{"compound": "LiNbP2", "space_group": "R-3m", "method": "PET-MAD-S 1.6 (machine-learned potential)", "formation energy [eV per atom]": -0.7}
{"compound": "TiTaNi2Si4", "space_group": "P2/m", "method": "PBEsol", "remark": "doubtful: it includes the strain energy of another functional's geometry", "formation energy [eV per atom]": -0.5}
{"compound": "HgSe2Te4Zn5", "space_group": "P3m1", "method": "PBE", "formation energy [eV per atom]": -0.4}
{"compound": "Hg6S5Se", "space_group": "P3m1", "method": "r2SCAN", "formation energy [eV per atom]": -0.2}
{"compound": "ordered W0.75Mo0.25", "space_group": "Cmmm", "method": "MACE-MPA-0 (machine-learned potential)", "formation energy [eV per atom]": 0.0}
{"compound": "AuCuSb", "space_group": "P4/nmm", "method": "PBEsol", "formation energy [eV per atom]": 0.0}
{"compound": "CGeSn2", "space_group": "Cm", "method": "PET-MAD-S 1.6 (machine-learned potential)", "formation energy [eV per atom]": 0.9}
{"compound": "YCu4Al8", "space_group": "I4/mmm", "method": "PBE", "formation energy [eV per atom]": -0.3}
{"compound": "CdO6Zn5", "space_group": "Cm", "method": "LDA", "formation energy [eV per atom]": -1.6}
{"compound": "N2TaV", "space_group": "P3m1", "method": "PBE", "formation energy [eV per atom]": -0.8}
{"compound": "HfO2PbS", "space_group": "P4/mmm", "method": "SevenNet-l3i5 (machine-learned potential)", "formation energy [eV per atom]": -2.0}
{"compound": "CoMo2NiSi2", "space_group": "R-3m", "method": "PBEsol", "formation energy [eV per atom]": 0.0}
{"compound": "hexagonal gadolinium(III) oxide", "method": "r2SCAN", "formation energy [eV per atom]": -3.7, "measured": "Gd2O3 (cubic, Ia-3): formation enthalpy = -1826.9 kJ/mol (298 K)"}
{"compound": "NbSi4Ti3", "space_group": "Pmmm", "method": "PET-OMat-S (machine-learned potential)", "formation energy [eV per atom]": -0.5}
{"compound": "ordered Ga0.5Al0.5Sb", "space_group": "P-4m2", "method": "SevenNet-l3i5 (machine-learned potential)", "formation energy [eV per atom]": -0.2}
{"compound": "C2PbSi", "space_group": "R3m", "method": "r2SCAN", "remark": "doubtful: it includes the strain energy of another functional's geometry", "formation energy [eV per atom]": 0.8}
{"compound": "TiAl2NbCo8", "space_group": "R3m", "method": "LDA", "remark": "doubtful: it includes the strain energy of another functional's geometry", "formation energy [eV per atom]": -0.3}
{"compound": "GaGe2SbTe5", "space_group": "P3m1", "method": "rev-vdW-DF2", "formation energy [eV per atom]": -0.1}
{"compound": "Br6CdHf", "space_group": "R3", "method": "r2SCAN+rVV10", "remark": "doubtful: it includes the strain energy of another functional's geometry", "formation energy [eV per atom]": -1.6}
{"compound": "ordered ZnSn0.5Ge0.5O3", "space_group": "R3", "method": "PBE", "formation energy [eV per atom]": -1.5}
{"compound": "SnSi3O8", "space_group": "P1", "method": "MACE-MPA-0 (machine-learned potential)", "formation energy [eV per atom]": -2.6}
{"compound": "Al3AsP2", "space_group": "Imm2", "method": "PBEsol", "remark": "doubtful: it includes the strain energy of another functional's geometry", "formation energy [eV per atom]": -0.5}
{"compound": "ordered W0.5Mo0.5STe", "space_group": "P-6m2", "method": "rev-vdW-DF2", "formation energy [eV per atom]": -0.5}
{"compound": "MoSiC2", "space_group": "R3m", "method": "r2SCAN+rVV10", "remark": "doubtful: it includes the strain energy of another functional's geometry", "formation energy [eV per atom]": 0.2}
{"compound": "ferroelectric PS3Sn", "method": "PBE", "remark": "doubtful: it includes the strain energy of another functional's geometry", "formation energy [eV per atom]": -0.4}
{"compound": "TeTiO4", "space_group": "Cmmm", "method": "SevenNet-l3i5 (machine-learned potential)", "formation energy [eV per atom]": -1.9}
{"compound": "Ba2O6PbSn", "space_group": "P4/mmm", "method": "r2SCAN", "remark": "doubtful: it includes the strain energy of another functional's geometry", "formation energy [eV per atom]": -2.2}
{"compound": "Cd3SSeTe", "space_group": "P3m1", "method": "PBE", "formation energy [eV per atom]": -0.5}
{"compound": "B1 germanium carbide", "method": "PET-OMat-S (machine-learned potential)", "formation energy [eV per atom]": 1.2}
{"compound": "S2Se3TeZn6", "space_group": "C2", "method": "PBEsol", "formation energy [eV per atom]": -0.7}
{"compound": "Sr3NiSi2O8", "space_group": "C2/c", "method": "PBE+U", "formation energy [eV per atom]": -3.1}
{"compound": "CoRh", "space_group": "Pm-3m", "method": "MS2", "remark": "doubtful: it includes the strain energy of another functional's geometry", "formation energy [eV per atom]": 0.0}